DFT results

Hf-on-Al substitutional defect near the amorphous HfO2/amorphous Al2O3 heterointerface, at a depth of 2.1 Å in amorphous Al2O3 from interface 1, 5-fold coordinated by O | DFT-HSE06 (remark: one site in one model; one charge is only metastable; the glass itself may hold the carrier; this method missed its lab check) | ε_vert(0→+1) − E_VBM(a-HfO2) 3.84 eV | relaxation energy after the vertical transition from charge 0 to +1 1.56 eV | ΔQ (+1/0) 4.8 amu^½ Å